Σ5 (310)[001] symmetric tilt coincidence-site-lattice boundary in CsCl-type RuAl with Ta occupying the Al site, substitutional at an Al site 2.5 Å from the GB plane, one solute per 0.84 nm² by r2SCAN (remark: not checked against measurements) => E_seg relative to a substitutional site in bulk RuAl (negative if bound) 0.88 eV